First-principles data

compound  case  functional  remark  defect-induced Si 2p BE shift without final-state effects (one atom 3.7 Å from the defect center, lower signed value of the 2 site types there) [eV]  initial-state ΔBE(Si 2p) due to the defect (single atom, higher ΔBE of 2 site types 3.7 Å from defect center) [eV]  defect-induced O 1s core-level binding-energy shift without final-state effects, for an individual atom 3.7 Å from the defect centre [eV]  defect-induced Si 2p BE shift without final-state effects (one atom 3.8 Å from the defect center, lower signed value of the 2 site types there) [eV]  initial-state ΔBE(Si 2p) due to the defect (single atom, higher ΔBE of 2 site types 3.8 Å from defect center) [eV]  defect-induced Si 2p core-level binding energy shift (initial-state approximation, mean of 2 atoms at 3.9 Å from the defect centre) [eV]
atomistic model 2 of SiO2 on the (110) surface of silicon  Si dangling bond (backed by three Si, a centre of the Pb family) (charge 0; spin moment 1 μB; 1.2 Å into the Si from the interface; nearest its centre are Si at 0.0 Å, Si at 2.4 Å and Si at 2.4 Å) in a stack  PBEsol on HSE06 geometries  atoms' shifts narrowly missed their lab check; one small model of the interface  -0.02  0.05  -0.01  -0.01  0.05  -0.01